DFT results

[LDA] Pca2₁ HfO₂ with 3.12% Ba on cation sites, compensated by vacancies on 1.56% of O sites, stress-free, one quasi-random Hf31BaO63 cell, uniform polarization reversal with the polar and spacer layers swapping roles (remark: not checked against measurements): energy of the reversed state relative to the start, with the dopants left in place = 31.0 meV per formula unit, spontaneous polarization (half the charge switched along c) = 52.0 μC/cm²
[r2SCAN+rVV10] W(CO)₆ adsorbed on a freestanding graphene sheet, coverage 0.77 per nm², intact: shortest nonbonded distance from adsorbate O to surface C = 3.22 Å
[r²SCAN] beta-gallium oxide in C2/m, #12, C_O-Gaᵢ pair, charge +1, on the Ga site with 4 O at 1.84 to 1.87 Å and the O site with 3 Ga at 1.84 to 1.94 Å (remark: such values missed their lab check): initial-state O 1s binding-energy shift from the perfect crystal (mean over 2 atoms 2.4 Å from the defect's centre, the lower in value of 2 sorts there) = 0.11 eV, initial-state O 1s binding-energy shift from the perfect crystal (one atom 2.4 Å from the defect's centre, the higher in value of 2 sorts there) = 0.32 eV, initial-state O 1s binding-energy shift from the perfect crystal (mean over 2 atoms 3.1 Å from the defect's centre) = 0.98 eV, initial-state O 1s binding-energy shift from the perfect crystal (one atom 3.2 Å from the defect's centre) = 1.03 eV, initial-state O 1s binding-energy shift from the perfect crystal (one atom 3.3 Å from the defect's centre) = 0.11 eV, initial-state O 1s binding-energy shift from the perfect crystal (one atom 3.8 Å from the defect's centre) = -0.22 eV
[r2SCAN+rVV10] Sb_6 on clean monoclinic HfO₂(1̄11), unreacted with the surface (remark: this method missed its lab check; a larger cell may hold a lower, longer shape; the flat form isn't level): energy of the heaped or upright form less the flat-lying form = -0.94 eV
[transition-state theory on ωB97M-V//r2SCAN+rVV10] methylated amorphous SiO₂ with 2.8 × 10¹⁴ Si-CH₃/cm² and 1.4 × 10¹⁴ OH/cm² (SiOCH model), reaction C4H10O3P* + H2O → BuPO3H2 + OH* at a full inhibitor layer of butylphosphonic acid (bound by BuPO3H2 + OH* → PC4H10O3* + H2O; 0.7 per nm²), 1.45 nm² cell, gas at 10 Pa (remark: r2SCAN+rVV10 missed its lab check on layers' densities and losses; one patch of a glass that a learned potential made; the adsorbed product is no minimum; the products lie above the transition state; the saddle covers only an earlier part of the step; the slab may have a lower form): log10 of the net rate per site in s⁻¹, ignoring competing reactions (150 °C) = -2.4, log10 of the net rate per site in s⁻¹, ignoring competing reactions (250 °C) = -1.8, log10 of the net rate per site in s⁻¹, ignoring competing reactions (350 °C) = -1.4, log10 of the net rate per site in s⁻¹, ignoring competing reactions (450 °C) = -1.1
[rev-vdW-DF2] solid Nb(C5Me5)(C7H7) (C7H7 has SMILES C1=CC=C[CH-]C=C1), molecular crystal, space group Pnma, 4 formula units per primitive cell, hypothetical packing copied from the Ta analogue, an ordered model of a disordered crystal (remark: this method missed its lab check on differences between like compounds; this functional's sublimation energies depend on the pseudopotentials): static sublimation energy (no vibrations) = 112.6 kJ/mol, sublimation enthalpy at 298 K (estimated as the static energy minus 2RT) = 107.7 kJ/mol, energy to separate the crystal into unrelaxed molecules = 115.1 kJ/mol, energy change of a free molecule on relaxing from its shape in the crystal = -2.5 kJ/mol
[PBEsol ΔSCF on r2SCAN+rVV10 geometries] bare AlN(10-10), surface Al atom (bonded to 3 N, and to O of the adsorbate; level with the adsorbate-free surface's top heavy atom; Al-N 1.84 to 1.89 Å, Al-adsorbate O 1.83 Å) beside reacted acetic acid (split into C2H3O2 (on Al) and H (on N)), coverage 1.08 per nm² (remark: its lab check passed, but had no case like this; other products may be lower): core-level Al 2p3/2 binding-energy shift (relative to the substrate's own line) = 1.02 eV
[r2SCAN+rVV10] slab model of the tetragonal ZrO₂ (112) surface (P42/nmc, free-standing, 8 cation layers), indexed on a 3.6 × 3.6 × 5.2 Å cell, at +1.5% biaxial strain, bare (remark: not checked against measurements; it may have no barrier to the lower form; only metastable): polar displacement of the cations relative to the anions in the film's middle (in-plane magnitude) = 0.055 Å, polar displacement of the cations relative to the anions in the film's middle (out-of-plane magnitude) = 0.000 Å
[DD-PBE0 on HSE06 geometries] beta-silicon nitride, Cr_Si, charge -1, spin 3/2, about Cs symmetry, nucleus: Si with 4 N at 1.68 to 1.75 Å, 3.01 Å from the atom with the most spin (remark: the isotropic part lacks core polarization): isotropic ²⁹Si hyperfine coupling a = -5.46 MHz, axial ²⁹Si hyperfine coupling b (A∥ = a + 2b) = -0.70 MHz
[RPBE//rev-vdW-DF2] CO₂(ads) → CO(ads) + O(ads) on the Ir(211) surface (remark: not checked against measurements): reaction energy (each species adsorbed separately) = -1.30 eV
[optB88-vdW//rev-vdW-DF2] the reaction cyclo[C(CHC)CCCHCHCH]* → cyclo[C(CC)CCCHCHCH]* + H* on Mo(321) (remark: not checked against measurements): reaction energy (each species adsorbed separately) = -0.20 eV
[ωB97M-V/SMD//B3LYP-D4] aqueous cleavage of the Si-O bond of Si(CH3)-O at a corner of the cage Si4O6, whose other corners bear H (a cluster model of a low-k organosilicate) by HF, 3 further explicit waters, etchant at 1 mol/L, associative path (remark: this method missed its lab check; in ωB97M-V/SMD it lies below a neighboring minimum, so is no barrier from that side): Gibbs energy of the second transition state relative to the separated reactants (Si-O breaks and 2 H transfers, 25 °C) = 49.4 kJ/mol
[PBEsol] perovskite SrTiO₃:Sn (6 Sn_Ti per 8 f.u.), one quasi-random cell, stress-free, space group P21, pseudocubic axes a ≤ b ≤ c (remark: the same calculation in PBEsol on the r2SCAN+rVV10 structure missed its lab check): optical permittivity along a = 4.70, optical permittivity along b = 4.72, optical permittivity along c = 4.62
[HSE06] O vacancy near the interface of a-Al₂O₃ on In₂O₃(001) in the bixbyite (Ia-3) structure, 1.1 Å into the amorphous Al2O3 from interface 2, total charge 0, reaction: the O vacancy + H2 → 2 H on its cations (remark: one path at one site in one model; an end point may not be fully relaxed; may include a change elsewhere in the stack; not checked against measurements): energy of the initial state relative to the neutral site alone and H2 in the gas = 0.74 eV, energy of the final state relative to the neutral site alone and H2 in the gas = -0.56 eV
[RPBE-D3//r2SCAN+rVV10] GaCl3 adsorbed on hydroxylated α-Al2O3(0001), with 15.3 bridging OH per nm², coverage 0.73 per nm², intact (remark: not checked against measurements; counts from the monomer, though the vapour can be largely dimers): adsorption energy (negative if bound) = -1.89 eV
[HSE06] an adatom of Ti on the S face on free-standing monolayer WSSe (Janus 2H) (remark: such sites, shapes and spins missed their lab check): height of the Ti atom above the sheet's outer atomic plane (charge +1) = 1.55 Å, Bader charge of the Ti atom (charge +1) = 1.17 e, net spin moment (charge 0) = 0.0 μB, distance from the Ti atom to its nearest neighbour, S (charge 0) = 2.12 Å, Bader charge of the Ti atom (charge 0) = 1.44 e